First-principles data

## Ni₁₀MoCr (No. 139)
PBEsol results
compression modulus: 238 GPa

## AlTaNb₆ (No. 65)
PBEsol results
compression modulus: 177 GPa

## NbLi₃Te₄ (No. 215)
PET-MAD-S 1.6 (machine-learned potential) results
compression modulus: 8 GPa

## MoTiC (No. 31)
PBEsol results
compression modulus: 245 GPa

## CuTiHf (No. 129)
HSE06 results
compression modulus: 124 GPa

## AgAl₃Ti₄ (No. 139)
HSE06 results
compression modulus: 122 GPa

## half-Heusler RhTiSb
LDA results
compression modulus: 167 GPa

## Cu₃Ti (No. 225)
MACE-MPA-0 (machine-learned potential) results
compression modulus: 143 GPa

## In2PSb (R3m)
MACE-MPA-0 (machine-learned potential) results
compression modulus: 48 GPa

## TaZr (No. 129)
SOGGA results
compression modulus: 130 GPa

## TiHf₃S₈ (No. 12)
PET-OMAD-S (machine-learned potential) results
compression modulus: 69 GPa

## CuPt₂W (No. 123)
rev-vdW-DF2 results
compression modulus: 240 GPa